Q: What does RPBE give for V/Mo(100) (single adatom) (remark: the same calculation in r2SCAN+rVV10 missed its lab check on barriers)?
A: The activation energy for adatom hopping along the easiest direction is 0.936 eV.